According to rev-vdW-DF2, monoclinic WPtSe4 (P2/m, no. 10) (remark: doubtful: it includes the strain energy of another functional's geometry) has a ΔEf of -0.18 eV/atom.
According to PET-OMat-S (machine-learned potential), hexagonal AlN (P-6m2, no. 187) has a ΔEf of -0.69 eV/atom. Experimentally, AlN (P63mc) has a formation enthalpy of -76.1 kcal/mol, or -1.65 eV/atom (298 K, dissociation pressure).
At the DFT-r2SCAN level, ZrPt7Si8 (Pm) shows a ΔEf of -0.65 eV/atom.
According to DFT-PBEsol, hexagonal Sb2SC (P63/mmc, no. 194) has a ΔEf of 0.69 eV/atom.
At the DFT-PBE level, orthorhombic Ni7Hg5B3 (Pmma, no. 51) shows a ΔEf of 0.09 eV/atom.
According to vdW-DF-C09, Al5GaP6 (P31m) (remark: doubtful: it includes the strain energy of another functional's geometry) has a ΔEf of -0.55 eV/atom.
At the SevenNet-0+D3(BJ) (machine-learned potential) level, SiO2 (P6222) shows a ΔEf of -2.85 eV/atom. When SiO2 (alpha quartz, P3121) is measured, the formation enthalpy is -910.94 kJ/mol.
At the optB88-vdW level, hexagonal Cd4As2Se (P-6m2, no. 187) shows a ΔEf of -0.16 eV/atom.
According to DFT-PBE, PdGe (Pmma) has a ΔEf of -0.16 eV/atom.
According to DFT (LDA), orthorhombic Cs2In2Br3Cl3 (Fmm2, no. 42) has a ΔEf of -1.62 eV/atom.
According to revPBE, Co3ZnN (Pm-3m) (remark: doubtful: it includes the strain energy of another functional's geometry) has a ΔEf of -0.13 eV/atom.
According to vdW-DF2, cubic Cr3Si (Fm-3m, no. 225) (remark: doubtful: it includes the strain energy of another functional's geometry) has a ΔEf of 0.12 eV/atom. When Cr3Si (Pm-3n) is measured, the formation enthalpy is -33 kcal/mol (298 K).
At the DFT-r2SCAN level, tetragonal ordered Na0.8Li0.2F (I4/mmm, no. 139) shows a ΔEf of -2.96 eV/atom.
According to MACE-MPA-0 (machine-learned potential), Ta3CN2 (R32) has a ΔEf of -0.78 eV/atom.
According to DFT-PBEsol, PbSn2O3 (P21/m) has a ΔEf of -1.30 eV/atom.
According to PET-MAD-S 1.6 (machine-learned potential), monoclinic Ga4In2N3Sb3 (Cm, no. 8) has a ΔEf of 0.02 eV/atom.